LiMo4Co5Ge5 [#82], (001) surface plane, no spin / r2SCAN+rVV10 (remark: may be polar) / specific surface energy: 2.82 J/m²
BeAlBO4 [#62] / r2SCAN meta-GGA / modulus of elasticity in shear: 181 GPa / Young's modulus E: 437 GPa